DFT results

LDA gives Sc3CoAl4 [Im-3m] a density of electronic states g(E) within roughly 0.4 eV on either side of the Fermi level of 0.930 states/eV per atom, a spin polarization near the Fermi level of -19.95 % and a largest atomic spin magnetic moment of 0.583 μ_B.
LDA+SOC predicts that 3R-NbS2 (+1% biaxial strain in the (0001) plane) has a density of electronic states g(E) within roughly 0.2 eV on either side of the Fermi level of 0.980 states/eV per atom and a Fermi velocity averaged over the Fermi surface of 2.204 10⁵ m/s.
HISS+SOC predicts that Cd2Si2PSb3 [C2] has a hole effective mass (harmonic mean over directions) of 0.159 m_e and an ω_max(Γ) of the simulation cell of 459.2 cm-1.
rev-vdW-DF2+SOC gives ZnPtNi2N [P4/mmm, no. 123] a density of electronic states g(E) within roughly 0.4 eV on either side of the Fermi level of 0.696 states/eV per atom.
PBEsol predicts that LiNbO3-type ZnSnO3 [R3c, no. 161] (+3% biaxial strain in the (11-20) plane, other dimensions held) has a strain energy of 23.63 meV atom⁻¹ and an average in-plane stress (tensile positive) of 10.43 GPa.
r2SCAN+rVV10 predicts that CoAu2AgIn [P3m1, no. 156] has a formation energy per atom of 0.10 eV atom⁻¹.
PBEsol predicts that SnSi3 [P3m1] (-0.75% biaxial strain in the (0001) plane) has a volume of 22.9 Å3/atom.
r2SCAN+D3(BJ) predicts that NaSnAs [P63mc] has a κ_l,avg (300 K) of 2.453 W/m-K, an in-plane (⊥ c) lattice thermal conductivity at room temperature of 2.946 W/m-K, a κ_L,c(300 K) of 1.466 W/m-K and an orientation-averaged phonon thermal conductivity at room temperature for isotopically pure material of 2.484 W/m-K.